Computed values

[HSE06+D3] ErBiW2O9 (Pnma) (remark: 4f levels left out): calculated smallest direct gap = 4.30 eV
[MS2] α-potassium acid fluoride: enthalpy of formation = -2.2 eV atom⁻¹ [experiment: formation enthalpy = -928 kJ/mol, or -2.4 eV/atom (tetragonal)]